Mn₃LiF₇ in Cmcm; r2SCAN+U; E_above_hull 64 meV per atom; mass per unit volume 3.96 g/cc
Zn₂AuSc₂ in I4mm; DFT (r2SCAN); C11 129 GPa; C12 84.6 GPa; C13 75.5 GPa; C33 139 GPa; C44 70.6 GPa; C66 84.3 GPa